Computed values

[HISS] monoclinic AlB₅P₅As [Pm, monoclinic]: calculated VBM–CBM gap = 0.82 eV
[TM] Ta4NbMo2 [Cmmm]: mean density of states in a window of roughly ±0.4 eV centred on EF = 0.899 states/eV per atom, mixing energy relative to Ta₄Nb₃ and Ta₄Mo₃ in the P6/mmm structure = -6.142 meV per atom
[LDA] tetragonal GaHg₂AgTe₄ [I4̄2m, tetragonal]: atomic volume = 31.6 Å³/atom
[LDA] trigonal Ga₂Tl₂STe₃ [P3m1, trigonal] (remark: without LO-TO splitting): highest Γ-point phonon frequency = 280 cm⁻¹
[PBEsol] rock-salt ScS [Fm3̄m, cubic], under uniaxial strain of -2.25% in the [001] direction, other dimensions fixed: mean density of states in a window of roughly ±0.2 eV centred on EF = 0.488 states/eV per atom, mean Fermi velocity ⟨vF⟩ = 7.679 10⁵ m/s, energy relative to the unstrained structure = 8.344 meV per atom, axial stress under uniaxial loading (tensile positive) = -7.211 GPa
[PBEsol] monoclinic CuAuRb₂Se₂ [C2/m, monoclinic], [100] axis strained uniaxially by +1%: lowest optical-branch frequency at the BZ center (negative for an imaginary mode) = 25.97 cm⁻¹, average high-frequency dielectric constant = 5.123, polarization-averaged long-wavelength refractive index = 2.264
[LDA] rhombohedral AlInSb₂ [R3m, rhombohedral] (remark: doubtful: it includes the strain energy of another functional's geometry): formation energy from the elements = -0.09 eV per atom
[PBEsol] orthorhombic IrVO₄ [Cmmm, orthorhombic]: mean density of states in a window of roughly ±0.2 eV centred on EF = 0.576 states/eV per atom, spin polarisation in the vicinity of the Fermi level = 45.63 %, G_VRH = 92.19 GPa, Hill Young's modulus EH = 248.8 GPa, maximum local spin moment = 0.575 μB, Poisson's ratio (Voigt–Reuss–Hill average) = 0.349